At the LAK on r2SCAN geometries level, an O atom (bonded to 2 Ga and 2 Zn; to 1 Ga and 3 Zn without the defect; 3.64 Å from the defect) at interstitial H (charge -1; as a hydroxyl; nearest metals Zn at 2.4 Å, Ga at 2.5 Å, Ga at 2.5 Å, In at 2.7 Å and Zn at 3.2 Å) in amorphous InGaZnO4 (remark: such values missed their lab check; a learned potential made the glass; metals trap two of the electrons, and in HSE06 such forms are almost never as stable as charge +1; includes a lasting rearrangement of the glass; the sign means little, as η is near 1) shows a ¹⁷O quadrupole coupling constant (C_Q) of 3.08 MHz.

According to LAK on r2SCAN geometries, an O atom (bonded to 3 Ga; 3.00 Å from the defect) at an O vacancy holding two H (charge +2; as one H on metal and a hydroxyl; the missing O was bonded to 1 In and 2 Ga; nearest metals Ga at 1.8 Å, In at 2.1 Å, Ga at 2.2 Å, In at 3.3 Å and Ga at 3.6 Å) in amorphous indium gallium oxide with an atomic In:Ga ratio of 1:2 (remark: such values missed their lab check; a learned potential made the glass; the structure isn't a minimum in HSE06) has a ¹⁷O quadrupole coupling constant (C_Q) of 6.31 MHz.

According to r2SCAN, an O atom (bonded to 3 Ga at 1.86 to 1.97 Å) in non-crystalline In–Ga–Zn oxide with [In]:[Ga]:[Zn] = 2:1:1 (sample 2, generated by quenching, no defect introduced) (remark: such values missed their lab check; a learned potential made the glass) has a ¹⁷O quadrupole coupling constant (C_Q) of 4.89 MHz and a quadrupolar asymmetry parameter η_Q of 0.78.

At the HSE06 on r2SCAN geometries level, an O atom (bonded to 2 Ga and 1 Zn at 1.83 to 2.28 Å) in amorphous In-Ga-Zn oxide (In:Ga:Zn = 1:2:1) (defect-free, quenched sample 2) (remark: such values missed their lab check; a learned potential made the glass; the sign means little, as η is near 1) shows a ¹⁷O quadrupole coupling constant (C_Q) of 4.33 MHz.